DFT results

| Compound | Symmetry | Theory | Remark | Activation barrier E<sub>a</sub> for H<sub>2</sub>S(ads) dissociation calculated with the r2SCAN functional [eV] | r2SCAN saddle-point energy for H<sub>2</sub>S dissociation [eV] | r2SCAN final-state (FS) energy of H<sub>2</sub>S split into neighbouring adsorbates [eV] |
|---|---|---|---|---|---|---|
| (100)-oriented tetragonal Pd<sub>4</sub>Au<sub>3</sub>Zn surface | I4/mmm | r2SCAN | on (100), S next to Au and Pd, H to Pd | 0.31 | -0.525 | -1.36 |